Calculated properties

At the level of a mean-field microkinetic model on RPBE//rev-vdW-DF2 (worse than guessing on published processes), Ti(CH3)Cl3/SiH4 thermal ALD of Ti5Si3 (Ti(CH3)Cl3 dosed first) on Si/Ti-terminated Ti5Si3(0001) (doses: 10 Pa for 2 s then 100 Pa for 10 s, with 5 s purges) (remark: this model missed its lab check; growth from the precursor alone may be false; the model has no sink for the precursor's carbon, so any that stays limits growth; saturation is unsure, as dense layers rebuild the surface; no growth of Ti5Si3, with solid SiC favoured; that may be false, as this functional puts deposition too far uphill; the precursor alone deposits more if its residues can form a compound) shows a net Si gain per ALD cycle at a substrate temperature of 300 °C of 0.00 atoms/nm² and a net Ti gain per ALD cycle at a substrate temperature of 300 °C of 0.00 atoms/nm².
According to HSE, interstitial Fe in ZrO2 (P42/nmc) (remark: a lower state may be missing; less sure for a partly filled d or f shell; the host's gap may be too narrow; this method missed its lab check) has a (0/-2) CTL above the VBM of 5.36 eV and a (0/-2) CTL below the CBM of 0.34 eV.
According to HSE, a Ga–C defect pair (Ga_As–C_As) in ZB gallium arsenide (charge-state-specific ground-state geometry) (remark: the spin is unsure) has a thermodynamic transition level ε(0/-1) relative to the valence band maximum at a hydrostatic volumetric strain of -1.5% of 0.342 eV, a thermodynamic transition level ε(0/-1) relative to the valence band maximum at a hydrostatic volumetric strain of +1.5% of 0.359 eV, a charge transition level ε(0/-1) relative to the VBM at -2% biaxial strain in the (001) plane, most favorable defect orientation of 0.308 eV, a charge transition level ε(0/-1) relative to the VBM at +2% biaxial strain in the (001) plane, most favorable defect orientation of 0.232 eV, a (0/-1) charge transition level above the VBM at -1% strain under uniaxial stress along [110], most favorable defect orientation of 0.276 eV and a (0/-1) charge transition level above the VBM at +1% strain under uniaxial stress along [110], most favorable defect orientation of 0.339 eV.
According to r2SCAN+rVV10, an m-ZrO2 (001) slab in vacuum (P21/c, 6 cation layers) (2×1 cell, bare, Al–F codoped (1 Al for Zr, 1 F for O) per 54 Å² cell, dopants in the outermost cation layer) (remark: this method missed its lab check) has a ΔE_seg vs. mid-slab site (< 0 if segregation is favored) of -1.684 eV per Al.
At the r²SCAN level, an N dangling bond (backed by two Si) with added H near the interface of Si3N4 on the polar faces of Al0.25Ga0.75N (3.4 Å into the amorphous Si3N4 from interface 2, the N face, (000-1), of Al0.25Ga0.75N against Si3N4) (remark: one site in one model; a lower structure may be missing; a form with H as a separate proton is probably lower; not checked against measurements) shows an E_bind of H (isolated-atom reference, positive = stable against loss of the atom), same charge 0 with and without the atom of 4.26 eV and a binding energy of H in the p-type limit (EF at the Al0.25Ga0.75N VBM, free-atom reference, positive if bound) of 4.26 eV.
According to r2SCAN ΔSCF, a Ga atom (neighbours O at 1.84, 1.85 and 1.87 Å; H at 1.62 Å; nearest metal Zn at 2.95 Å; 1.62 Å from the defect) at an O vacancy holding two H (charge 0; as two H on metals; the missing O was bonded to 2 Ga and 1 Zn; nearest metals Ga at 1.8 Å, Zn at 2.0 Å, Ga at 2.8 Å, Zn at 3.2 Å and Zn at 3.3 Å) in amorphous Ga-Zn-O with Ga:Zn = 1:5 (remark: not checked against measurements; a learned potential made the glass; includes a lasting rearrangement of the glass) has a Ga 2p binding energy relative to the average for gallium in the defect-free film of 0.44 eV.
According to r2SCAN+rVV10, the reaction GaCl3(g) + NH2* → NH(GaCl2)* + HCl(g) (exchange with a surface group; the two bonds swap partners) at a surface Ga atom on otherwise unpassivated GaN(10-10) surface (H adsorbed on a neighbouring N atom, 1.32 nm² slab cell) (remark: not checked against measurements) has an E_ads before reaction (negative = bound) of -2.87 eV.
At the r2SCAN+rVV10//rev-vdW-DF2 level, Si3H8(ads) → SiH3SiH2SiH2(ads) + H(ads) on MoSi2(112) (tetragonal, Si termination, Cl precoverage 8.1 nm⁻²) (slab cell with a surface area of 1.24 nm²) (remark: the same calculation in rev-vdW-DF2 missed its lab check on clean surfaces' barriers; the surface itself rearranges; the layer has a lower arrangement that the search missed; the layer rearranges into a higher form than its reference, and a lower one may exist; may include a further rebuilding of the surface) shows a barrier height from the adsorbed reactant to the transition state of 1.59 eV.